First-principles data

* As3S6Sc (No. 160): PET-OMAD-S+D3(BJ) (machine-learned potential) average volume per atom 19.0 Å³/atom
* ordered Sn0.125Si0.875 (No. 156): MS-B86bl (remark: doubtful: the gap is so narrow that the bands may be crossed or inverted) calculated smallest valence-to-conduction band gap at the same k-point 0.404 eV
* GaAlN2 (P-4m2), +0.8% biaxial strain in the (001) plane: DFT-PBEsol average volume per atom 11.0 Å³/atom
* O6Si2Sn (No. 46): HISS lowest optical-branch frequency at the BZ center (negative for an imaginary mode) -50.27 1/cm
* AgBC4N2P2 (No. 35): DFT-PBEsol lowest optical-branch frequency at the BZ center (negative for an imaginary mode) -28.81 1/cm, average high-frequency dielectric constant 3.242, long-wavelength refractive index n_∞ averaged over polarisation directions 1.801
* ScZrNi4Ga2 (P-6m2), on the lattice of LaZrNi4Ga2: r2SCAN+rVV10 density of states within about 0.2 eV of the Fermi energy 0.660 states/eV per atom
* potassium tribromide (KBr3) (No. 2): GW (G₀W₀@PBE) calculated band gap E_g 3.83 eV
* Hf4InGeN2 (P-6m2): DFT-PBEsol intrinsic resistivity at 300 K 27.0 μΩ cm
* Au3Cu5 (No. 65), at a pressure of 12 GPa: DFT-HSE06 average volume per atom 13.2 Å³/atom
* ordered Sn0.25Si0.75 (No. 44): M08-HX calculated band gap E_g 2.62 eV
* Hf2N2Te (No. 71): PET-MAD-S 1.6 (machine-learned potential) (remark: without LO-TO splitting) ω_max(Γ) 644 1/cm
* Mg3Sc2Ru (P4/mmm): DFT-HSE06 calculated band gap E_g 0.00 eV